## La2NiRhZn4 (Amm2)
r²SCAN results
electrons per atom (filled shells, Rh 4d): 8.6
band centre from the Fermi level (filled shells, Rh 4d): -2.46 eV
electrons per atom (filled shells, Zn 3d): 9.9
band centre from the Fermi level (filled shells, Zn 3d): -7.24 eV

## LaTlK2F8 (P2/m, monoclinic)
r²SCAN results
electrons per atom (filled shells, La 5d): 0.9
band centre from the valence band top (filled shells, La 5d): -2.14 eV
electrons per atom (filled shells, La 4f): 0.2
band centre from the valence band top (filled shells, La 4f): -1.30 eV
electrons per atom (filled shells, F 2p): 5.6
band centre from the valence band top (filled shells, F 2p): -1.26 eV

## In2AuBa4 (I4/mmm, tetragonal)
r²SCAN results
electrons per atom (filled shells, In 5p): 2.8
band centre from the Fermi level (filled shells, In 5p): -0.93 eV

## SrMg2P2 (P-3m1)
r²SCAN results
electrons per atom (filled shells, P 3p): 5.0
band centre from the valence band top (filled shells, P 3p): -1.60 eV

## AlGa4Ag3Sr2 (P-4m2, tetragonal)
r²SCAN results
electrons per atom (filled shells, Ag 4d): 9.7
band centre from the Fermi level (filled shells, Ag 4d): -5.29 eV
electrons per atom (filled shells, Ga 4s): 1.4
band centre from the Fermi level (filled shells, Ga 4s): -6.18 eV
electrons per atom (filled shells, Ga 4p): 2.6
band centre from the Fermi level (filled shells, Ga 4p): -2.45 eV

## GdAuIn (P-62m)
r²SCAN results
electrons per atom (filled shells, Gd 5d): 2.1
band centre from the Fermi level (filled shells, Gd 5d): -2.57 eV
electrons per atom (filled shells, Gd 4f): 7.1
band centre from the Fermi level (filled shells, Gd 4f): -5.81 eV
electrons per atom (filled shells, Au 5d): 9.5
band centre from the Fermi level (filled shells, Au 5d): -5.24 eV

## InGaP2S8 (P222)
r²SCAN+rVV10 results
electrons per atom (filled shells, In 5s): 0.9
band centre from the valence band top (filled shells, In 5s): -6.08 eV
electrons per atom (filled shells, In 5p): 1.5
electrons per atom (filled shells, Ga 4s): 0.9
band centre from the valence band top (filled shells, Ga 4s): -7.31 eV
electrons per atom (filled shells, Ga 4p): 1.6

## Fe2CoSn (F-43m)
r²SCAN results
electrons per atom (filled shells, Sn 5p): 3.3
band centre from the Fermi level (filled shells, Sn 5p): -4.31 eV

## AgPtSc (Cmcm, orthorhombic)
r²SCAN results
electrons per atom (filled shells, Sc 3d): 1.8
band centre from the Fermi level (filled shells, Sc 3d): -2.75 eV
electrons per atom (filled shells, Pt 5d): 9.0
band centre from the Fermi level (filled shells, Pt 5d): -3.53 eV
electrons per atom (filled shells, Ag 4d): 9.8
band centre from the Fermi level (filled shells, Ag 4d): -5.15 eV

## Ir3RuBa2O12 (Cm, monoclinic)
r²SCAN results
electrons per atom (filled shells, O 2p): 4.9
band centre from the Fermi level (filled shells, O 2p): -3.92 eV

## PbK2TeO6 (R3, rhombohedral)
r²SCAN results
electrons per atom (filled shells, K 3p): 6.0
band centre from the valence band top (filled shells, K 3p): -11.19 eV
electrons per atom (filled shells, Pb 6s): 1.0
band centre from the valence band top (filled shells, Pb 6s): -6.56 eV
electrons per atom (filled shells, Pb 6p): 0.9
band centre from the valence band top (filled shells, Pb 6p): -3.04 eV

## Hf7B6C3 (Cmmm, orthorhombic)
r²SCAN results
electrons per atom (filled shells, Hf 5d): 2.9
electrons per atom (filled shells, B 2p): 2.5
electrons per atom (filled shells, C 2p): 3.4
band centre from the Fermi level (filled shells, C 2p): -3.27 eV